Computed values

1. low quartz (SiO2), interstitial H, charge 0, spin 1/2, about C2 symmetry, nucleus: Si with 4 O at 1.61 to 1.62 Å, 2.47 Å from the atom with the most spin, mean of 2 alike: DD-PBE0 on HSE06 geometries (remark: this charge is never the stable one) spin-up minus spin-down electron count in the atom's Voronoi cell -0.001 electrons
2. diamond cubic Si, Ga_i migration, path: the lowest for long-range travel, charge +1: PBEsol (remark: the same calculation in r2SCAN missed its lab check) lowest eigenvalue of the saddle-point elastic dipole tensor relative to the orientation-averaged ground state (positive for lattice expansion) -8.7 eV, middle eigenvalue of ΔP = P_saddle − ⟨P_ground state⟩, with ⟨ ⟩ the average over orientations (positive for lattice expansion) 6.3 eV, maximum eigenvalue of the elastic dipole difference P_saddle − ⟨P_gs⟩, with ⟨ ⟩ the average over orientations (positive = expansive) 6.3 eV
3. polar o-ZrO2 with 3.12% of the cations replaced by Ba and 1.56% of the O sites left vacant as compensation, (001) film at +1% biaxial strain, one quasi-random Zr31BaO63 cell, uniform polarization reversal through the tetragonal structure: r2SCAN+rVV10 (remark: this method missed its lab check; the tetragonal structure is no minimum here, so the path may pass by others; real films switch at far lower fields) theoretical intrinsic coercivity from the steepest slope of the polarization-reversal path, forward 9.0 MV/cm, intrinsic coercive field from the maximum slope of the switching path, backward 2.4 MV/cm
4. clean (110) surface of tungsten, reaction Ru(tmm)(CO)3 → C7H5O3Ru* + H* (by C-H scission; Ru(tmm)(CO)3 = tricarbonyl(trimethylenemethane)ruthenium) at a full inhibitor layer of ethanol (bound by EtOH → C2H5O* + ½ H2; 6.7 per nm²), less one molecule per cell,, 1.48 nm² cell, gas at 10 Pa: transition-state theory on r2SCAN+rVV10 (remark: not checked against measurements; assumes that the H is carried off; other bonds change too; the inhibitors move aside, over an unknown barrier; the reference layer relaxed to a lower form; with estimated vibrations) log10 of the net rate per site in s⁻¹ at 150 °C, ignoring competing reactions -3.7, log10 of the net rate per site in s⁻¹ at 250 °C, ignoring competing reactions -3.6, log10 of the net rate per site in s⁻¹ at 350 °C, ignoring competing reactions -3.5
5. amorphous InGaZnO4, O atom (bonded to 1 In and 2 Ga; to 1 In, 1 Ga and 1 Zn without the defect; 2.82 Å from the defect) at interstitial H (charge -1; as H on metal; nearest metals Zn at 1.7 Å, In at 2.1 Å, Zn at 2.9 Å, Ga at 3.0 Å and In at 3.2 Å): LAK on r2SCAN geometries (remark: such values missed their lab check; a learned potential made the glass; usually not the lowest form at this charge; includes a lasting rearrangement of the glass) C_Q(¹⁷O) 4.06 MHz
6. bare Cu(111), surface Cu atom (bonded to 9 Cu, and to As of the adsorbate; level with the adsorbate-free surface's top heavy atom; one of 3 alike) beside reacted AsCl3 (split into As (on Cu) and 3 × Cl (on Cu)), coverage 1.14 per nm²: r2SCAN on r2SCAN+rVV10 geometries (remark: other products may be lower) ground-state Bader charge of Cu -0.02 e, Bader charge of Cu with the core hole (hole charge included) 0.48 e, range of initial-state Cu 2p3/2 core-level shifts among like atoms (max − min) 0.17 eV
7. amorphous Si3N4, surface groups: 4.3 NH2/nm² + 4.3 NH/nm², reaction NH2* + EtOH → OEt* + NH3 (EtOH = ethanol), 1.16 nm² cell, gas at 10 Pa: transition-state theory on rev-vdW-DF2//r2SCAN+rVV10 (remark: this method missed its lab check on sticking probabilities; its edge-sharing tetrahedra may be unusually reactive; one patch of a glass that a learned potential made; the slab has a lower form; with estimated vibrations) log k (base 10, k in s⁻¹) for the surface reaction from the adsorbed state at 250 °C -3.6
8. pristine C54 TiSi2(001), surface Ti atom (bonded to 7 Si, and to Cl and Al of the adsorbate; level with the adsorbate-free surface's top heavy atom) beside intact adsorbed AlCl3, coverage 0.64 per nm²: RPBE ΔSCF on r2SCAN+rVV10 geometries (remark: its lab check passed, but had no case like this; the thin slab distorts; the surface is metastable, as it has a lower form; its calibration, in a metal, may not carry over; at best metastable, as a reacted form is lower; a bond of the surface opens) Ti 2p3/2 core-level binding energy relative to E_F (calibrated against one experimental peak) 453.98 eV
9. Mo2N (I41/amd, no. 141), random substitution of molybdenum by silicon, 6.2 per 100 lattice sites, or 9% of the Mo sites: r2SCAN on PBEsol geometries (remark: the perfect host distorts too; even the perfect host changes shape in PBEsol, so it may not keep this structure; a cell changed shape, which a film might not allow) electronic density of states at the Fermi energy, N(E_F) 0.49 states/(eV atom)
10. amorphous ternary oxide containing indium and zinc in a mole ratio of 5 to 1, In atom (bonded to 4 O; to 5 O without the defect; 2.52 Å from the defect) at an O vacancy (charge 0; the missing O was bonded to 3 In; nearest metals In at 1.9 Å, In at 2.5 Å, In at 2.5 Å, In at 3.1 Å and In at 3.3 Å): HSE06 on r2SCAN geometries (remark: such values missed their lab check, which had only other elements; a learned potential made the glass; it may ionize in a larger cell) ¹¹⁵In quadrupole coupling C_Q (eQV_zz/h) 652 MHz
11. lone Ru adatom at a B step of Ru(0001) whose edge carries Mg in every third site, the step having a triangular microfacet: transition-state theory on r2SCAN+rVV10 with PBEsol's prefactor (remark: this method missed its lab check on barriers; the adatom is metastable, as it's lower once it enters or rearranges the surface; the program warned about an electronic state; functionals disagree on its spin; the slab's magnetism may be an artefact; the added element's arrangement is assumed) step-edge diffusion hop rate per path along the lower side of the step at 25 °C 9.5e-09 s⁻¹, step-edge diffusion hop rate per path along the lower side of the step at 100 °C 0.00011 s⁻¹, step-edge diffusion hop rate per path along the lower side of the step at 250 °C 5.1 s⁻¹, step-edge diffusion hop rate per path along the lower side of the step at 400 °C 1900 s⁻¹
12. AlClI2(ads) → AlClI(ads) + I(ads) on Al-terminated Al3Ti(110): harmonic transition-state theory on r2SCAN+rVV10//rev-vdW-DF2 (remark: the same calculation in rev-vdW-DF2 missed its lab check on barriers) log10 of the forward rate coefficient in s⁻¹ at 200 °C 11.8, log10 of the forward rate coefficient in s⁻¹ at 300 °C 11.9, log10 of the forward rate coefficient in s⁻¹ at 400 °C 12.0, 300 °C reverse rate constant per site at unit coverages, log10(k/s⁻¹) 11.6, log10 of the reactive sticking probability at 300 °C 0.0